## (0001) Rh2Ir2Cu surface in R-3m, No. 166
DFT-r2SCAN results
ΔE_ads(H2O) at the r²SCAN level: -0.45 eV

## (010) WIr2 surface in Pnma, No. 62, slab: large
DFT-r2SCAN results
ΔE_ads(H2O) at the r²SCAN level: -0.95 eV
ΔE_ads(NH3) at the r²SCAN level: -1.41 eV
r2SCAN adsorption energy difference (H2O minus NH3): 0.45 eV

## (111) Ir2Si surface in Fm-3m, No. 225, slab: large
DFT-r2SCAN results
ΔE_ads(H2O) at the r²SCAN level: -0.52 eV

## Ni2P in P-62m, (11-21) surface, slab: large
DFT-r2SCAN results
ΔE_ads(H2O) at the r²SCAN level: -0.36 eV
ΔE_ads(NH3) at the r²SCAN level: -0.81 eV
r2SCAN adsorption energy difference (H2O minus NH3): 0.44 eV

## (10-10) Ni6BP2 surface in P-62m, No. 189, slab: large
DFT-r2SCAN results
ΔE_ads(H2O) at the r²SCAN level: -0.56 eV

## RhIr in I41/amd, (112) surface, slab: large
DFT-r2SCAN results
ΔE_ads(H2O) at the r²SCAN level: -0.48 eV
ΔE_ads(NH3) at the r²SCAN level: -1.07 eV
r2SCAN adsorption energy difference (H2O minus NH3): 0.59 eV

## Cu15Sb4BS20 in I-4, No. 82, slab: large
DFT-r2SCAN results
ΔE_ads(H2O) at the r²SCAN level: -0.41 eV

## (0001) C14 WBe2 surface in P6_3/mmc, No. 194, slab: large
DFT-r2SCAN results
ΔE_ads(H2O) at the r²SCAN level: -1.17 eV
ΔE_ads(NH3) at the r²SCAN level: -1.58 eV
r2SCAN adsorption energy difference (H2O minus NH3): 0.41 eV

## Cu23O12 in P222, (010) surface
DFT-r2SCAN results
ΔE_ads(H2O) at the r²SCAN level: -0.50 eV
ΔE_ads(NH3) at the r²SCAN level: -1.01 eV
r2SCAN adsorption energy difference (H2O minus NH3): 0.51 eV

## (111) CuPdO2 surface in Pmna, No. 53, slab: large
DFT-r2SCAN results
ΔE_ads(H2O) at the r²SCAN level: -1.16 eV
ΔE_ads(NH3) at the r²SCAN level: -1.70 eV
r2SCAN adsorption energy difference (H2O minus NH3): 0.54 eV

## (112) Cu3Si surface in I4/mmm, No. 139, slab: large
DFT-r2SCAN results
ΔE_ads(H2O) at the r²SCAN level: -0.25 eV
ΔE_ads(NH3) at the r²SCAN level: -0.50 eV
r2SCAN adsorption energy difference (H2O minus NH3): 0.25 eV

## Ni8Zn8B in I4/mmm, No. 139, slab: large
DFT-r2SCAN results
ΔE_ads(H2O) at the r²SCAN level: -0.69 eV

## (001) Co10Pt20BP4 surface in P4/m, No. 83, slab: large
DFT-r2SCAN results
ΔE_ads(H2O) at the r²SCAN level: -0.28 eV

## (0001) MoRe2C surface in P-3m1, No. 164, slab: large
DFT-r2SCAN results
ΔE_ads(H2O) at the r²SCAN level: -0.63 eV
ΔE_ads(NH3) at the r²SCAN level: -0.98 eV
r2SCAN adsorption energy difference (H2O minus NH3): 0.35 eV

## B19 WIr in Pmma, No. 51, slab: large
DFT-r2SCAN results
ΔE_ads(H2O) at the r²SCAN level: -0.47 eV
ΔE_ads(NH3) at the r²SCAN level: -0.92 eV
r2SCAN adsorption energy difference (H2O minus NH3): 0.45 eV

## (101) PbO surface in I4_1/a, No. 88
DFT-r2SCAN results
ΔE_ads(H2O) at the r²SCAN level: -0.70 eV

## (210) Co3IrSi2P2 surface in P2_1, No. 4, slab: large
DFT-r2SCAN results
ΔE_ads(H2O) at the r²SCAN level: -0.69 eV
ΔE_ads(NH3) at the r²SCAN level: -1.31 eV
r2SCAN adsorption energy difference (H2O minus NH3): 0.62 eV

## (111) MnCo10B3 surface in Fm-3m, No. 225
DFT-r2SCAN results
ΔE_ads(H2O) at the r²SCAN level: -0.55 eV

## TiSi2P2SeS in Pnma, (100) surface
DFT-r2SCAN results
ΔE_ads(H2O) at the r²SCAN level: -0.09 eV

## (001) MoIrPt2 surface in C2/m, No. 12
DFT-r2SCAN results
ΔE_ads(H2O) at the r²SCAN level: -0.94 eV
ΔE_ads(NH3) at the r²SCAN level: -1.36 eV
r2SCAN adsorption energy difference (H2O minus NH3): 0.42 eV

## (0001) MnCo2Si2 surface in P-3m1, No. 164, slab: large
DFT-r2SCAN results
ΔE_ads(H2O) at the r²SCAN level: -0.31 eV

## (111) Ni13Ir8Al2B6 surface in Fm-3m, No. 225, slab: large
DFT-r2SCAN results
ΔE_ads(H2O) at the r²SCAN level: -0.79 eV

## (001) ZrPt2Cu surface in Pmmn, No. 59
DFT-r2SCAN results
ΔE_ads(H2O) at the r²SCAN level: -0.63 eV
ΔE_ads(NH3) at the r²SCAN level: -0.90 eV
r2SCAN adsorption energy difference (H2O minus NH3): 0.27 eV

## (001) Ni3IrPt6B surface in Cmcm, No. 63, slab: large
DFT-r2SCAN results
ΔE_ads(H2O) at the r²SCAN level: -0.80 eV